With HISS, we obtain for a lead atom occupying a tin lattice site in SnCuPd2 (space group #123) (x_Pb = 25%) a density of states within about 0.4 eV of the Fermi energy of 0.304 states/eV per atom.
Calculations on Nb2Zr2C3 (space group #12) with SOGGA11 yield a computed energy gap of 0.00 eV.
With AM05, we obtain for the (001) face of trirutile zinc tantalate (18.3 Å thick layer) a conduction band minimum below the vacuum level of 4.55 eV.
Calculations on the (110) face of Mo2Ta3 (space group #139) (9.1 Å thick layer) with DFT (PBEsol) yield a density of states within about 0.2 eV of the Fermi energy of 0.862 states/eV per atom.
With DFT (PBEsol), we obtain for Cu4RuTa (space group #216) a mean atomic volume of 12.4 Å3/atom.
With DFT (r2SCAN), we obtain for a phosphorus atom occupying a germanium lattice site in GaCa2GeAs (space group #11) (1/6 substitution) a substitutional energy of -0.45 eV.
With DFT (r2SCAN), we obtain for the (010) face of AgCoLa2 (space group #11) (4.5 Å thick layer) an electron work function of 2.61 eV.
Calculations on As substituting for Ti in LiNbO3-type MgTiO3 (space group R3c) (1 in 8) with rMS-RPBEl yield a net magnetic moment of the simulation cell (spin only) of 1 μ_B and a highest spin moment of any atom of 0.260 μ_B.
With r2SCAN+D3(BJ), we obtain for a two-dimensional crystal of titanium dibromide (space group #12) (thickness of 2 layers) a ⟨dNN⟩ of 2.590 Å, a thickness between the outermost atoms of 10.49 Å and an average layer spacing d_avg of 6.709 Å.
Calculations on the (10-10) face of Al2Rh (space group #189) (6.1 Å thick layer) with hybrid DFT (HSE06) yield a density of states within about 0.2 eV of the Fermi energy of 0.402 states/eV per atom.
Calculations on GaCdCuS3 (space group #8) with DFT (PBEsol) yield a Debye temperature derived from elastic moduli of 298.8 K.
Calculations on the (010) surface of Cd4S3Te (space group Cm) (6.4 Å film) with DFT (PBEsol) yield a conduction band minimum below the vacuum level of 3.96 eV.
Calculations on CuAgCo2 (space group #166) with PBEsol+DMFT yield a max. long-lived d moment (PM state) of 1.304 μ_B, a maximum instantaneous local moment of a d shell of 1.761 μ_B and a quasiparticle mass renormalisation of 4.194.
Calculations on a neutral gold-on-palladium antisite (next to 2 Au and 10 Pd) in Au2Pd7 (space group #162) (simulation box of 27 atoms) with DFT (r2SCAN) yield a density of states within about 0.4 eV of the Fermi energy of 1.299 states/eV per atom.
Calculations on Zn2Au2CaSr (space group #164) with DFT (r2SCAN) yield a unit-cell edge length a of 4.524 Å, a lattice constant c of 7.898 Å, a density of 7.738 g cm⁻³, a ⟨dNN⟩ of 2.833 Å and a min. internuclear distance of 2.612 Å.
With DFT-LDA, we obtain for a mercury atom occupying a sodium lattice site (site 1 of 2) in IrLiNa2Cl6 (space group #146) (1/8 substitution) a net magnetic moment of the simulation cell (spin only) of 0.942 μ_B and a highest spin moment of any atom of 0.266 μ_B.